Formula & Space group & Case & Functional & Remark & Formation energy per atom [eV atom⁻¹] & observed \\
\hline
SnPt$_2$SSe$_5$ & Cm & 2D sheet, 1 layer & vdW-DF-cx & doubtful: it includes the strain energy of another functional's geometry & -0.29 & - \\
HfTiTaN$_3$ & P3m1 & - & r2SCAN meta-GGA & doubtful: it includes the strain energy of another functional's geometry & -1.59 & - \\
Hf$_3$Nb$_5$N$_8$ & Amm2 & - & r2SCAN meta-GGA & - & -1.52 & - \\
calcite-type AlBO$_3$ & - & - & MACE-MPA-0 (machine-learned potential) & - & -2.87 & - \\
Ag$_3$CuAu$_2$In$_2$ & Pmm2 & - & r2SCAN+rVV10 & doubtful: it includes the strain energy of another functional's geometry & 0.03 & - \\
Sb$_4$Se$_3$S$_3$ & P2/m & - & PET-OMat-S+D3(BJ) (machine-learned potential) & - & -0.31 & - \\
Mg$_2$Ag & I4/mmm & - & r2SCAN+D3(BJ) & doubtful: it includes the strain energy of another functional's geometry & -0.16 & - \\
CoNi$_3$GeSi$_3$ & Imm2 & - & AM05 & doubtful: it includes the strain energy of another functional's geometry & -0.50 & - \\
TaS$_2$ & R$\bar{3}$m & - & rev-vdW-DF2 & - & -1.28 & TaS2 (hexagonal): formation enthalpy = -354 kJ/mol (298 K) \\
Co4NiSi10 & R-3m & - & TPSS & doubtful: it includes the strain energy of another functional's geometry & -0.46 & - \\
Li$_2$CoAlO$_4$ & C2/m & - & DFT (PBEsol) & - & -2.21 & - \\
In$_8$P$_3$NAs$_4$ & R3m & - & r2SCAN meta-GGA & doubtful: it includes the strain energy of another functional's geometry & -0.26 & - \\